Computed values

formula; symmetry; experiment; method; remark; ΔEf [eV per atom]
MgNi2Al; P4/mmm; -; r2SCAN+rVV10; -; -0.40
FeRh2In3; P4/mmm; -; optB86b-vdW; not the ground state; -0.16
C14Cl8S2; P21/c; -; LDA; -; -0.04
Li2MnGeSe4; I-42m; -; r2SCAN; -; -0.92
Ru8Ga; I4/mmm; -; r2SCAN; -; 0.03
B2 BaO; -; BaO (cubic, Fm-3m): formation enthalpy = -548.1 kJ/mol (298 K); RPA@r2SCAN; -; -2.52
SrCaMgH6; P3m1; -; LAK; -; -0.50
MgSn2P2; Cmc21; -; r2SCAN-L; doubtful: it includes the strain energy of another functional's geometry; -0.20
Cs2NbBr4I2; I4/mmm; -; vdW-DF-C09; doubtful: it includes the strain energy of another functional's geometry; -1.68
Sr2MgHgAs4; I-4m2; -; PBEsol; -; -0.68
Fe3Al3Si; R-3m; -; RPA@PBEsol; doubtful: it includes the strain energy of another functional's geometry; -0.20
SrMnSO6; P312; -; r2SCAN; -; -1.94
BaPbTeO6; P312; -; r2SCAN+D3(BJ); doubtful: it includes the strain energy of another functional's geometry; -1.73
Ru3Ir2Cu2; R-3m; -; MACE-MPA-0 (machine-learned potential); -; 0.15
In2Sc3Ga2N7; I4mm; -; rMS-RPBEl; doubtful: it includes the strain energy of another functional's geometry; -0.56
SbGaSeTe2; R3m; -; r2SCAN+D3(BJ); -; -0.24